DFT results

Compound & Space group & Case & Method & Remark & Transition level above valence band (+3/+1) [eV] & Transition level below conduction band (+3/+1) [eV] & Transition level above valence band (+1/-1) [eV] & Transition level below conduction band (+1/-1) [eV] \\
\hline
cubic Al4SbAs3 & No. 215 & V_Sb defect & HSE06 & further charges may be stable & 0.12 & 1.24 & 0.99 & 0.37 \\